Calculated properties

compound  space group  method  formation energy from the elements [eV/atom]
Sb₃Te₄  P6₃/m  MACE-MPA-0 (machine-learned potential)  -0.04
Br₆Cs₂HfZr  P-3m1  RPBE  -1.60